{"compound": "KBC", "space_group": "P63/mmc", "method": "r2SCAN meta-GGA", "average electron effective mass [m_e]": 0.30}
{"compound": "MgBeGe2As4", "space_group": "I-4", "method": "rVV10", "average electron effective mass [m_e]": 0.19}
{"compound": "NaBaAgPbSe4", "space_group": "I-4, tetragonal", "method": "r2SCAN meta-GGA", "average electron effective mass [m_e]": 0.33}
{"compound": "GaGe2P", "space_group": "I-42d, tetragonal", "method": "r2SCAN meta-GGA", "average electron effective mass [m_e]": 0.15}